Calculated properties

Mo$_{2}$NbSi$_{8}$W [#123], V$_{\mathrm{Nb}}$ (q = 0) center, 48-atom host supercell, chemical potentials taken from the elemental phases by r2SCAN -> defect formation energy 4.69 eV
CsAlC2O6 [R-3] by PBEsol -> calculated widest gap near the Fermi level 4.663 eV, calculated gap between filled and empty levels 4.663 eV
C$_{2}$SZr$_{3}$ [#194] by LDA -> density of states within about 0.4 eV of the Fermi level 0.213 states/eV per atom
AsBiRh$_{2}$ [#14], V$_{\mathrm{Bi}}$ (q = 0) center, 32-atom host supercell, chemical potentials taken from the elemental phases by PBEsol -> defect formation energy 2.25 eV
Fe$_{4}$NiPd$_{4}$ [#139] by HSE06 (remark: doubtful: it includes the strain energy of another functional's geometry) -> energy of formation -0.22 eV per atom
Ga$_{3}$Ir$_{4}$Mn [#139], C$_{\mathrm{i}}$ (q = 0) center, 32-atom host supercell, chemical potentials taken from the elemental phases by PET-OMat-S (machine-learned potential) -> defect formation energy 3.10 eV
Co$_{4}$NiRu [#38] by WC -> net moment 1.12 μB per atom
PPdRu [#216] by MACE-MPA-0 (machine-learned potential) (remark: without LO-TO splitting) -> top optical phonon 287 cm⁻¹
Cd$_{3}$HgS$_{5}$Zn [#160] by PET-MAD-S 1.6 (machine-learned potential) -> bulk modulus 60 GPa
beta-OsP$_{4}$ [#2] by B3LYP -> calculated band gap 2.50 eV [measured: band gap = 0.6 eV (h, triclinic, powder, 450 to 500 K, thermal gap, twice the resistivity activation energy, resistivity vs temperature)]
BaZnAl2 [R-3m] by PET-MAD-S 1.6 (machine-learned potential) -> lowest optical phonon at the zone centre (negative if imaginary) 58.50 cm⁻¹
β-NaFeO2-type MgN$_{2}$Si, Pt$_{\mathrm{Si}}$ center, substitution level 1/8 by PBEsol+SOC -> net spin moment of the cell 1.942 μB, largest spin moment on one atom 0.756 μB, largest orbital moment on one atom, in size 0.222 μB